First-principles data

one-shot HSE06 on r²SCAN+rVV10 orbitals and geometries predicts that an unsupported (110) thin film of polar orthorhombic HfO2 (space group Pmn21) with a thickness of 8 metal-atom layers (indices in the a, b, c = 3.4, 5.1, 3.8 Å setting, adsorbate-free) (remark: this method missed its lab check; the k-mesh can miss a band edge) has an ionisation energy I from bulk Ev (mean of top and bottom faces) of 7.94 eV.